First-principles data

As measured, Bi2Se3 (R-3m) has a band gap of 0.3 eV (298 K). According to PBEsol+D3, paraguanajuatite (Bi₂Se₃) has a calculated lowest direct band-gap energy E_dir of 0.269 eV.
When Sb2S3 (Pnma) is measured, the band gap is 1.78 eV (direct). At the HSE06@PBE level, trigonal Sb₂S₃ (space group P-3m1, #164) shows a calculated bandgap energy of 0.73 eV.
At the MACE-MPA-0 (machine-learned potential) level, hexagonal Y₂ScAlO₆ (space group P-6m2, #187) shows a bulk modulus of 150 GPa.
According to PBE, the hexagonal Ni₃Sn(0001) surface (space group P6₃/mmc, #194) (10.6 Å thick layer) has a work function of 4.70 eV.
According to PBEsol, Ni on the Fe site in tetragonal FeCu₄Al₅ (space group P4/mmm, #123) (1 of 4 replaced) has a density of states within about 0.4 eV of the Fermi energy of 0.313 states/eV per atom.
According to PBE, the zinc-blende ZnSe(110) surface (space group F-43m, #216) (10.1 Å thick layer) has an average nearest-neighbour interatomic distance of 2.439 Å, a geometric slab thickness excluding atomic radii of 8.427 Å and a minimum interatomic distance of 2.410 Å.
According to PBEsol, the trigonal ZrTi₂N₃(10-10) surface (space group P-3m1, #164) (10.6 Å thick layer) has a surface energy γ of 2.89 J m⁻².
At the PBE level, neutral Li in an interstitial position in orthorhombic InGaAlAs₃ (space group Imm2, #44) (30-atom supercell) shows a largest displacement of a host atom of 0.072 Å.
At the PBE+D3 level, tetragonal SnCuO₂ (space group P4mm, #99) shows a density of states within about 0.2 eV of the Fermi energy of 0.332 states/eV per atom and an avg. Fermi velocity vF of 3.937 10⁵ m/s.
According to PBE, the monoclinic PdP₂(100) surface (space group C2/c, #15) (5.9 Å thick layer) has an electron affinity (EA) of 4.83 eV.
According to PBE, Na3Ag2Cl5 (space group R-3m) has a Hill shear modulus of 8.51 GPa, a polycrystalline Young's modulus (Hill) of 23.34 GPa, a c11 of 43.97 GPa, a c12 of 24.28 GPa and a c13 of 23.16 GPa.
At the PET-OMat-S (machine-learned potential) level, tetragonal AuInSn₂ (space group P4/mmm, #123) shows a c44 of 17.67 GPa, a Hill-averaged Poisson ratio of 0.393, a longitudinal wave velocity of the polycrystalline aggregate of 2.782 km s⁻¹, a polycrystalline transverse sound velocity of 1.167 km s⁻¹ and a Debye temperature from elastic wave velocities of 134.2 K.
At the PET-OMat-S (machine-learned potential) level, the orthorhombic W₃GeSi₅(010) surface (space group Fmm2, #42) (20.5 Å thick layer) shows a surface energy γ of 2.02 J m⁻².
According to PBEsol, a (111) film of CoSi2 (about 9 Å thick) has a unit-cell parameter a of 3.754 Å, an average nearest-neighbour interatomic distance of 2.288 Å and a thickness between the outermost atoms of 7.608 Å.
According to LDA, a neutral P monovacancy (site 2 of 3) in orthorhombic In₆P₅As (space group C222, #21) (pure-element reservoirs, 24-atom supercell) (remark: doubtful: it includes the strain energy of another functional's geometry) has a ΔEf of 2.65 eV.
At the r2SCAN+D3(BJ) level, monoclinic YTaSe₂S₄ (space group Pm, #6) shows a formation enthalpy of -1.15 eV atom⁻¹.